First-principles data

At the optB88-vdW level, VRuNb2O8 in Immm (remark: doubtful: it includes the strain energy of another functional's geometry) shows a heat of formation of -2.56 eV atom⁻¹.
According to r²SCAN, SrZrIn6 in P4/mmm has a heat of formation of -0.34 eV atom⁻¹.
At the PBE+D3(BJ) level, a nanosheet of Sb₂SSeTe in Pm (1 layer) shows a heat of formation of -0.15 eV atom⁻¹.
According to r²SCAN, zinc-blende ZnSe in F-43m (remark: doubtful: it includes the strain energy of another functional's geometry) has a heat of formation of -0.84 eV atom⁻¹. Experimentally, it has a formation enthalpy of -164.5 kJ/mol, or -0.8525 eV/atom (α, 298.15 K, vapour pressure).
According to rev-vdW-DF2, monoclinic FePtSi$_2$ in P2$_1$, no. 4 (remark: doubtful: it includes the strain energy of another functional's geometry) has a heat of formation of -0.42 eV atom⁻¹.
According to GGA-PBE, orthorhombic ordered Cd$_{0.5}$Hg$_{0.5}$Se in Pmn2$_1$, no. 31 has a heat of formation of -0.41 eV atom⁻¹.
At the GGA-PBEsol level, orthorhombic Y$_3$TaO$_7$ in Cmcm, no. 63 (remark: doubtful: it includes the strain energy of another functional's geometry) shows a heat of formation of -3.49 eV atom⁻¹.
According to DFT-LDA, monoclinic SnGeSb$_4$S$_3$Te$_5$ in Pm, no. 6 (remark: doubtful: it includes the strain energy of another functional's geometry) has a heat of formation of -0.15 eV atom⁻¹.